| crystal | system | functional | remark | result |
|---|---|---|---|---|
| adsorbate-free Cu (111) facet | Br atom (in BBr2; bonded to B) of reacted BBr3 (split into BBr2 (on Cu) and Br (on Cu)), θ = 1.14 nm⁻² | RPBE ΔSCF on r2SCAN+rVV10 geometries | its lab check passed, but had no case like this; other products may be lower | core-level Br 3d5/2 binding energy (from the Fermi level, calibrated to one measured line) 69.29 eV |
| gas-phase dissociative ionization e⁻ + HfCpCl2 → HfCpCl⁺ + Cl + 2 e⁻ | - | CCSD(T)//ωB97X-D3(BJ) | not checked against measurements | thermochemical threshold energy at 0 K 11.77 eV |
| a-In-Zn-O (cation ratio In:Zn = 1:3) | O atom (bonded to 2 In and 2 Zn; 3.07 Å from the defect) at an O vacancy (charge +2; the missing O was bonded to 2 In and 2 Zn; nearest metals In at 2.1 Å, Zn at 2.6 Å, Zn at 2.6 Å, In at 2.7 Å and Zn at 3.2 Å) | HSE06 on r2SCAN geometries | such values missed their lab check; a learned potential made the glass; includes a lasting rearrangement of the glass | quadrupole coupling C_Q of ¹⁷O 1.04 MHz |
| hydroxylated α-Al2O3(0001), with 15.3 bridging OH per nm² | reaction (O)2AlEt* + H2O → (O)2Al(OH)* + C2H6 (co-reactant's ligand exchange; following O-H* + AlEt3 → O-AlEt2* + C2H6 and then O-H* + O-AlEt2* → (O)2AlEt* + C2H6; the grafted Al is bonded to one Al, two O and one OH of the surface), 1.37 nm² cell | ωB97M-V//r2SCAN+rVV10 | not checked against measurements | adsorption energy before reaction (negative if bound) -0.63 eV; reaction energy (from the separated reactants to the separated products) -0.93 eV; reaction energy (from the separated reactants to the separated products, at the best site found) -1.41 eV; reaction energy (from the separated reactants to the adsorbed products, before desorption) -1.23 eV; desorption energy of the gaseous product 0.30 eV |